## a single Ni adatom on Ag(111)
RPBE results
remark: the same calculation in r2SCAN+rVV10 missed its lab check on barriers
hopping barrier along the easiest diffusion direction: 0.053 eV

## monoclinic (P21/c) Hf0.5Zr0.5O2 with Nb on 6.25% of cation sites and N on 3.12% of anion sites, zero stress, one Hf15Zr15Nb2O62N2 special quasirandom structure (SQS)
DFT-LDA results
tr(ε^S)/3 (static, relative): 19.2
lowest principal static κ at fixed strain: 15.6
median principal value of the static relative permittivity tensor, constant strain: 20.1
maximum principal value of the clamped static dielectric tensor (constant strain): 21.8

## adsorbed SiBr2I on Si-terminated tetragonal WSi2(112)
rev-vdW-DF2 results
remark: this method missed its lab check
formation energy referenced to gas-phase HBr, SiH4, HI and H2: -3.61 eV

## reaction Br2* → 2 Br* on Si-terminated hexagonal MoSi2(10-11)
harmonic transition-state theory on optB88-vdW//rev-vdW-DF2 results
remark: the same calculation in rev-vdW-DF2 missed its lab check on barriers; the surface itself rearranges; no saddle, as the path falls straight to the products; a reactant or product has no intact minimum
300 °C reverse rate constant per site at unit coverages, log10(k/s⁻¹): -11.2